DFT results

rhombohedral AgF₂Ni (R3̄m) | r²SCAN+U+rVV10 | imaginary dielectric function ε_2 (interband only) at 3 eV: 0.79 | imaginary dielectric function ε_2 (interband only) at 5 eV: 2.5